PBEsol, with HSE06's band energies gives CaMg₂Sb₂ in #164 a weighted hole mobility, the mobility times the density-of-states mass to the power 3/2 of 39 cm²/(V s) and a hole mobility in the basal plane, where the crystal is tetragonal, trigonal or hexagonal of 150 cm²/(V s). PBEsol, with HSE06's band energies predicts that InAlP₂ in #115 has a weighted hole mobility, the mobility times the density-of-states mass to the power 3/2 of 99 cm²/(V s) and a hole mobility in the basal plane, where the crystal is tetragonal, trigonal or hexagonal of 220 cm²/(V s). PBEsol, with HSE06's band energies predicts that 2H-CuScO₂ in #194 has a weighted hole mobility, the mobility times the density-of-states mass to the power 3/2 of 240 cm²/(V s) and a hole mobility in the basal plane, where the crystal is tetragonal, trigonal or hexagonal of 6 cm²/(V s). PBEsol, with HSE06's band energies predicts that chalcopyrite CuAlTe₂ has a weighted hole mobility, the mobility times the density-of-states mass to the power 3/2 of 120 cm²/(V s) and a hole mobility in the basal plane, where the crystal is tetragonal, trigonal or hexagonal of 310 cm²/(V s).